First-principles data

Task: estimate the r²SCAN result for YPd6In in P4/mmm, tetragonal.
Answer: ε″ (interband, 0.5 eV) 35, ε″ (interband, 0.75 eV) 38, ε″ (interband, 1 eV) 27, ε″ (interband, 1.25 eV) 30, ε″ (interband, 1.5 eV) 23 and ε″ (interband, 2 eV) 25

Task: estimate the r²SCAN result for YbHg3 in P63/mmc, hexagonal.
Answer: ε″ (interband, 0.5 eV) 127, ε″ (interband, 0.75 eV) 79, ε″ (interband, 1 eV) 40, ε″ (interband, 1.25 eV) 23, ε″ (interband, 1.5 eV) 15 and ε″ (interband, 2 eV) 17